DFT results

Task: estimate the r2SCAN+rVV10 result for Na2PtSe2 [Cmc21].
Answer: highest principal lattice thermal conductivity (LTC) at 300 K from an r2SCAN phonon BTE calculation 4.84 W/(m K)